Computed values

[SevenNet-l3i5 (machine-learned potential)] ordered CdS0.2Se0.8 (space group R3m, rhombohedral), (11-20) slab, slab thickness = 6.5 Å: surface energy γ = 0.31 J m-2
[GGA-PBEsol] FeNiB (space group Ima2, orthorhombic), neutral B antisite on the Ni site, 24-site supercell, all Δμ = 0 relative to the elemental phases: E_f = 1.20 eV
[HSE06@PBE] ZrGeO4 (space group I41/a), (001) surface, 10.5 Å film: computed VBM–CBM gap = 5.85 eV
[r2SCAN+D3(BJ)] ordered MoS0.25Se1.75 (space group Cm, monoclinic), ultrathin sheet, 1 monolayer: directional harmonic mean hole mass ⟨1/m_h*⟩⁻¹ = 0.598 m0
[PET-OMat-S (machine-learned potential)] cobalt metal (space group Fm-3m, cubic), neutral interstitial C, 27-site supercell, all Δμ = 0 relative to the elemental phases: E_f = 0.60 eV
[PET-OMat-S (machine-learned potential)] gallium(III) antimonide (space group P3m1, trigonal), neutral Sb-site vacancy, 36-atom cell, Sb-rich growth conditions: E_f = 2.61 eV
[GGA-PBEsol] HfZrCN (space group P3m1, trigonal), (11-20) slab, slab thickness = 8.0 Å: mean NN distance = 2.167 Å, film thickness t from the outermost nuclear positions = 6.339 Å, shortest interatomic distance = 2.077 Å
[GGA-PBEsol] LiCrS2 (space group C2/m), Ni substituting for Cr, 1 in 8 (remark: doubtful: the moment doesn't fit the electron count, so bands are partly filled on this k-mesh): net spin magnetisation per cell = 2.442 μB, largest atomic spin magnetic moment = 2.658 μB
[PET-OMat-S (machine-learned potential)] Ta3Ge5Si (space group C2, monoclinic): G_H = 96.07 GPa, Hill-averaged Young's modulus = 238.9 GPa, ν_VRH = 0.243, polycrystalline longitudinal sound velocity = 5.154 km/s, polycrystalline transverse sound velocity = 3.002 km/s, Debye characteristic temperature from elastic data = 392.1 K
[PBE+D3(BJ)] CdGeCl6 (space group R3, rhombohedral), ultrathin sheet, 1 monolayer: mean NN distance = 2.371 Å, vertical height h between the lowest and highest atoms = 2.755 Å, lattice parameter a = 6.373 Å
[MACE-MPA-0 (machine-learned potential)] ordered Hf0.5Zr0.5O2 (space group Cmmm, orthorhombic), (100) slab, slab thickness = 10.4 Å: surface energy γ = 0.96 J m-2
[GGA-PBE] CrP, (001) film, about 9 Å thick, with As for the outermost P (remark: doubtful): vacuum work function = 4.82 eV
[PET-OMat-S (machine-learned potential)] fcc elemental tin, (111) slab, slab thickness = 11.2 Å: surface energy γ = 0.25 J m-2; vs experiment: Sn (I41/amd): mean surface energy = 0.685 J/m² (at the melting point)
[r²SCAN] caesium chloride, (110) thin film, ~8 Å thick: VBM depth below vacuum = 5.68 eV
[GGA-PBE] TiTaV2O8 (space group P2/m, monoclinic) (remark: doubtful: it includes the strain energy of another functional's geometry): ΔE_mix vs. P2/m TiV3O8 and P2/m TiTa3O8 = -49.33 meV per atom
[GGA-PBE] PdNiSi2 (space group Pmn21, orthorhombic), (100) slab, slab thickness = 6.8 Å: density of states within about 0.2 eV of the Fermi energy = 0.400 states/eV per atom